Task: estimate the vdW-DF2 result for Bi3 Se4 [R3̄m].
Answer: DOS within ~0.4 eV of EF 0.390 states/eV per atom

Q: What does LDA give for Cd3 Pb1 S4 (010) [Cm] (10.5 Å film)?
A: The E_vac − E_CBM is 4.09 eV.

Q: What does r²SCAN give for Ag2 Ba2 Co1 O2 Se2 (100) [I4/mmm] (4.0 Å film)?
A: The net spin moment is 0.33 μB/atom.

Task: estimate the GGA-PBEsol result for Al (001) (6.0 Å film).
Answer: DOS within ~0.2 eV of EF 0.451 states/eV per atom

Task: estimate the GGA-PBEsol result for Ga-site Si in Ga1 Mg8 [I4/mmm] (1 in 8).
Answer: substitution energy E_sub 0.36 eV

Task: estimate the GGA-PBEsol result for B2 Cr1 (112̄0) [R3̄m] (8.7 Å film).
Answer: work function φ 5.11 eV
In the lab, B2 Cr1 (P6/mmm) shows a work function of 3.36 eV (thermionic constant term, thermionic emission).

Q: What does r²SCAN give for Ba1 P1 Ru1 Zn1 (100) [P4/nmm] (7.9 Å film)?
A: The work function φ is 2.79 eV.

Q: What does HSE give for a neutral vacant Pt site in Cu4 Nb1 Pt1 [F4̄3m] (24-atom cell, from the pure elements) (remark: doubtful: it includes the strain energy of another functional's geometry)?
A: The E_f is 4.08 eV.

Q: What does r²SCAN give for the (010) surface of LiMnF4 [P21/c] (11.6 Å film)?
A: The net spin moment is 0.67 μB/atom.

Task: estimate the PBEsol+DMFT result for a sheet of Al1 Cr1 Se3 [Cmc2₁] (1 layer).
Answer: largest local d moment surviving at long times in the paramagnet 3.257 μB and highest instantaneous on-site magnetic moment of the d electrons 3.453 μB

Q: What does GGA-PBEsol give for In-site Al (site 4 of 6) in In2 P1 Sb1 [Pm] (1 in 12)?
A: The calculated E_LUMO − E_HOMO is 0.000 eV.

Q: What does r²SCAN give for Si-site In in andalusite (Al₂SiO₅) (1 in 4)?
A: The total spin moment per cell is 1 μB and the largest atomic spin magnetic moment is 0.500 μB.